Simulation summary

Within ωB97X-D3(BJ), gaseous ScCp2(SH)⁺ (doublet, cation of: bis(cyclopentadienyl)(sulfanyl)scandium) is found to have a minimum Sc–C distance between central atom and ligand of 2.400 Å, a longest Sc–C distance from the central atom to a ligand of 2.453 Å, a scandium–sulfur distance of 2.512 Å, a Cnt–Sc–Cnt angle (Cnt = cyclopentadienyl centroid) of 141 deg, a minimum Cp–Sc–S angle of 99 deg and a max ∠(Cp–Sc–S) of 120 deg.